First-principles data

With r²SCAN + spin-orbit coupling, we obtain for Fe4Co3 [I4/mmm] a magnetic anisotropy constant of -0.029 MJ/m³ and a magnetic anisotropy energy of -0.0021 meV per magnetic atom.

Calculations on Fe3AuAl4 [P4/mmm] with r²SCAN + spin-orbit coupling yield a magnetic anisotropy constant of -1.00 MJ/m³ and a magnetic anisotropy energy of -0.22 meV per magnetic atom.

Calculations on Ti6Fe5Co [Cmmm] with r²SCAN + spin-orbit coupling yield a magnetic anisotropy constant of 0.012 MJ/m³ and a magnetic anisotropy energy of 0.0030 meV per magnetic atom.

Calculations on ScCoSn [P-62m] with r²SCAN + spin-orbit coupling yield a magnetic anisotropy constant of 0.058 MJ/m³ and a magnetic anisotropy energy of 0.019 meV per magnetic atom.

Calculations on RbMo(SO4)2 [P-3] with r²SCAN + spin-orbit coupling yield a magnetic anisotropy constant of -0.17 MJ/m³ and a magnetic anisotropy energy of -0.18 meV per magnetic atom.

With r²SCAN + spin-orbit coupling, we obtain for MnPd6Ge [P4/mmm] a magnetic anisotropy constant of -0.17 MJ/m³.

Calculations on CrNi9Zn2 [P4/mmm] with r²SCAN + spin-orbit coupling yield a magnetic anisotropy constant of -0.094 MJ/m³ and a magnetic anisotropy energy of -0.015 meV per magnetic atom.

With r²SCAN + spin-orbit coupling, we obtain for Ca3Co4Ga2 [C2/m] a magnetic anisotropy constant of 0.46 MJ/m³, a magnetic anisotropy energy of 0.12 meV per magnetic atom, a magnetic anisotropy field of 4.0 T, a magnetic hardness parameter of 2.63 and a bound on the energy product of 17 kJ/m³.

Calculations on Sr2CoSbN [P4/mmm] with r²SCAN + spin-orbit coupling yield a magnetic anisotropy constant of -0.62 MJ/m³ and a magnetic anisotropy energy of -0.45 meV per magnetic atom.

With r²SCAN + spin-orbit coupling, we obtain for CrFeNi [I4mm] a magnetic anisotropy constant of -0.79 MJ/m³ and a magnetic anisotropy energy of -0.088 meV per magnetic atom.

Calculations on Zr2FeCo6 [C2/m] with r²SCAN + spin-orbit coupling yield a magnetic anisotropy constant of 0.40 MJ/m³, a magnetic anisotropy energy of 0.043 meV per magnetic atom, a magnetic anisotropy field of 0.95 T, a magnetic hardness parameter of 0.67 and a bound on the energy product of 223 kJ/m³.

With r²SCAN + spin-orbit coupling, we obtain for Fe2NiB2 [Cmmm] a magnetic anisotropy constant of 0.54 MJ/m³ and a magnetic anisotropy energy of 0.073 meV per magnetic atom.